Calculated properties

| Formula | System | Method | Remark | Result |
|---|---|---|---|---|
| Zn at the Σ17 (530)[001] symmetric tilt grain boundary in bcc Mo | substituting on the most open Mo site, one solute atom per 0.87 nm² | DFT-r2SCAN | this method missed its lab check | solute segregation energy, referenced to a substitutional site in bulk Mo (negative values favour segregation) -0.17 eV |
| magnesium at the coincidence-lattice interface between the (001) faces of Mo and TiN | areal solute density 1/0.79 nm⁻², commensurate 8:9 surface cells, θ = 45°, ε(TiN) = -0.7%, -0.7% | DFT-PBEsol | not checked against measurements; an idealized interface, with no sites tried inside the TiN | energy change on moving the solute from a substitutional site in bulk Mo to the most stable segregation site -0.81 eV |